Simulation summary

triclinic TaTeCl9 [P-1] / r²SCAN+rVV10 / modulus of rigidity: 7.2 GPa / Young's modulus of elasticity: 18.4 GPa / Poisson ratio: 0.27 / D_calc: 3.49 g/cm3 / bulk modulus under hydrostatic loading: 13.1 GPa / universal anisotropy factor AU: 0.65
triclinic BiLi3O3 [P-1] / r²SCAN shifted to the HSE06 gap / energy at which direct absorption first reaches 1 per micrometre: 3.85 eV / calculated absorption onset energy minus bandgap: 0.44 eV / energy at which direct absorption first reaches 10 per micrometre: 4.46 eV / α at 589 nm (direct transitions only): 0.00 per μm / maximum theoretical PV efficiency for a 0.5-micrometer-thick absorber (direct absorption only): 0.5 %
orthorhombic NiBaGe3 [Cmcm] / r2SCAN / ρλ along the worst axis: 27.3 ×10⁻¹⁶ Ω m²
tetragonal GaZn2Rh3 [P4/mmm] / r2SCAN / average Bader charge of Rh: -0.54 e / average Bader charge of Zn: 0.47 e / average Bader charge of Ga: 0.69 e